Simulation summary

1. atomic H adsorbed on Mo(110) precovered with 8.0 N per nm², 1.12 nm² cell: RPBE//rev-vdW-DF2 (remark: the same calculation in rev-vdW-DF2 missed its lab check on clean surfaces) formation energy (against H2(g)) -0.15 eV, change in adsorption energy from the clean surface (positive if weaker) 0.43 eV
2. GdScO$_3$ with the perovskite structure, (001) film at +3% biaxial strain, space group Cc, pseudocubic axes a ≤ b: LDA (remark: not checked against measurements) lattice constant a 4.021 Å, lattice constant b 4.021 Å, lattice constant c 3.898 Å, volume per formula unit 62.98 Å³, mean bond angle at the anions that join octahedra 142.7 degrees, largest deviation of a cell angle from 90° 1.5 degrees
3. wurtzite-structure GaN with 33.3% of its cation sites occupied by Y, (0001) growth plane, 0% biaxial strain, disorder represented by a single quasi-random Ga$_{32}$Y$_{16}$N$_{48}$ supercell: LDA (remark: not checked against measurements) static permittivity perpendicular to c (at fixed strain) 11.85, static permittivity along c (at fixed strain) 15.36
4. gaseous GaH3(NH3), name: amminetrihydridogallium: B2GP-PLYP-D3(BJ)//ωB97X-D3(BJ) (remark: not checked against measurements; the ion is at best metastable; a dipole-bound anion wouldn't show in this basis) adiabatic electron affinity (the anion is in loosely held pieces) -0.41 eV